Simulation summary

formula & space group & case & functional & remark & result \\
\hline
HfPtCuIn & F-43m & (110) surface, 9.1 Å film & HSEsol+SOC & - & E$_{vac}$ − E$_{F}$ 4.39 eV \\
CaZnSn & F-43m & (110) surface, 7.0 Å film & PBEsol & doubtful & electronic density of states near the Fermi level (within about 0.2 eV) 0.267 states/eV per atom \\
monoclinic Cd$_{4}$Zn$_{4}$S$_{7}$Te & Pm, #6 & neutral Cd vacancy (site 4 of 4), 32-atom cell & PBEsol & doubtful: the moment doesn't fit the electron count, so bands are partly filled on this k-mesh & net magnetic moment of the simulation cell (spin only) 1.202 Bohr magnetons; maximum local spin moment 0.137 Bohr magnetons \\
monoclinic La$_{2}$BiO$_{5}$ & C2, #5 & neutral O vacancy (site 4 of 5), 32-atom cell, from the pure elements & PBEsol & doubtful: a reported test of magnetic order or of stability may not show what is said of it & formation energy E$_{f}$ 1.02 eV \\